Simulation summary

| compound | symmetry | method | magnetic moment [μB/atom] |
|---|---|---|---|
| KBeH3 | R3m | r²SCAN | 0.00 |
| Ra3Nb2O8 | R-3m | r2SCAN+rVV10 | 0.00 |
| Mg2CrNbO6 | R3 | r2SCAN+rVV10 | 0.00 |
| Tl2TcCl6 | Fm-3m | r²SCAN | 0.00 |
| CsHfF5 | P4/m | r²SCAN | 0.00 |
| WI3 | P63/mcm | r2SCAN+U+rVV10 | 0.00 |
| Cs2SBr6 | Fm-3m | r2SCAN+rVV10 | 0.00 |
| Tl3SnF5 | I4 | GGA-PBEsol | 0.00 |
| CsBaF3 | R3c | r2SCAN0 | 0.00 |
| MnBi4 | Cmmm | r²SCAN | 0.00 |
| Bi(OH)F2 | P212121 | r2SCAN+rVV10 | 0.00 |
| Li2BeOF2 | R3m | PBE0 | 0.00 |
| Cs3Na(CN)2 | P-3m1 | r²SCAN | 0.00 |
| EuPdH2 | P4/mmm | r²SCAN | 1.77 |
| LiBeAs | P4/nmm | r²SCAN | 0.00 |
| SrTiF6 | Fm-3m | r²SCAN | 0.00 |